Calculated properties

a bilayer of GaSe-type Ga2SSe (S-Ga-Ga-Se from the bottom) on PtSe2 sliding from AbC AccA to AbC BaaB stacking (stacking sequence read from the bottom up, capital letters denote anions, lattice-matched by strain) was studied in r2SCAN+rVV10 (remark: not checked against measurements; the shear stress is rough), where its peak interlayer shear stress (out of AbC BaaB stacking) equals 374 MPa.
Within optB86b-vdW, a 0°-aligned MoS2 bilayer undergoing interlayer slip from AbA-BcB to AbA-CaC stacking (biaxial strain of -1%, stacking sequence read from the bottom up, capital letters denote anions) (remark: not checked against measurements) is found to have a maximum lateral force per unit area during interlayer sliding of 489 MPa.